Simulation summary

According to DFT-PBEsol, HfCo$_2$Ni$_2$Al$_3$ (P-4m2) has a density of electronic states g(E) within roughly 0.2 eV on either side of the Fermi level of 0.739 states/eV per atom. According to SevenNet-l3i5 (machine-learned potential), ScPd$_6$Sb (P4/mmm) (+1.2% biaxial strain in the (100) plane) has a strain energy E$_s$ of 3.492 meV per atom and a ⟨σ$_∥$⟩ (tension positive) of 2.805 GPa. According to DFT (LDA), In$_4$NP$_2$Sb (P3m1) (P3m1 order with 20% unlike pairs) has a density of electronic states g(E) within roughly 0.4 eV on either side of the Fermi level of 0.142 states/eV per atom. At the MVS level, RuPt$_2$Ni$_2$Ga$_5$ (P4mm) (at 2 GPa) shows a density of electronic states g(E) within roughly 0.2 eV on either side of the Fermi level of 0.363 states/eV per atom. At the r²SCAN+rVV10 level, Ti2CrMo (P4/mmm) shows a total magnetic moment per atom of 0.68 μB/atom. At the HSE06+D3 level, MgV$_2$O$_2$F$_8$ (C2/m) shows a calculated min. direct gap of 5.491 eV. At the HISS level, TaMo$_7$ (Immm) shows a density of electronic states g(E) within roughly 0.2 eV on either side of the Fermi level of 0.365 states/eV per atom. At the SevenNet-l3i5 (machine-learned potential) level, Fe$_5$Si$_7$ (I4mm) (-2% biaxial strain in the (001) plane) shows a volume per atom of 12.4 Å^3/atom. At the DFT-r2SCAN level, Sr$_2$Zr$_3$O$_8$ (C2/m) (at 4 GPa) shows a volume per atom of 14.9 Å^3/atom. According to OFR2, PtVMoS6 (Cm) has a density of electronic states g(E) within roughly 0.2 eV on either side of the Fermi level of 0.355 states/eV per atom. At the MACE-MPA-0 (machine-learned potential) level, CsIBr (Cm) shows a volume per atom of 55.2 Å^3/atom. At the BEEF-vdW level, Fe2Ga2S5 (P-3m1) (remark: not the ground state) shows an enthalpy of formation of -0.48 eV per atom.